- Si(110), with one H on each top Si atom, reaction Si-H* + B2H6 → Si-B2H5* + H2, 1.25 nm² cell: ωB97M-V//r²SCAN+rVV10 (remark: r2SCAN+rVV10 missed its lab check on barriers; a lower path may exist) Ea from the adsorbed state 2.09 eV, ETS relative to the separated reactants 1.86 eV
- clean Ge(001)-2x1, reaction SiH4(g) → SiH3* + H* (dissociative adsorption) at neighbouring atoms of two dimers in one row (bare Ge and bare Ge), in-plane supercell area 2.56 nm²: r²SCAN+rVV10 (remark: this method missed its lab check on barriers; a lower path may exist) activation barrier from the adsorbed state 0.61 eV, ETS relative to separated reactants 0.24 eV, backward reaction barrier 1.56 eV, overall energy barrier (largest rise from any state to a later one) 0.61 eV
- amorphous Al2O3 with 7.2 OH per nm², reaction Hf(MeCp)2Me2 → Hf(MeCp)2Me* + Me* (Hf(MeCp)2Me2 = dimethylbis(methylcyclopentadienyl)hafnium), 2.22 nm² cell: ωB97M-V//r²SCAN+rVV10 (remark: r2SCAN+rVV10 missed its lab check on barriers; a lower path may exist; includes a surface proton's move; one patch of a glass that a learned potential made; the slab has a lower form) Ea from the adsorbed state 0.98 eV
- Si(001)-(2×1):H, reaction H* + H* → H2(g) (recombinative desorption) at the two atoms of one dimer (Ge-H and Ge-H), in-plane supercell area 2.36 nm²: HSE06-D3(BJ)//r²SCAN+rVV10 (remark: r2SCAN+rVV10 missed its lab check on barriers) activation energy 2.30 eV, reverse barrier from the adsorbed products 0.86 eV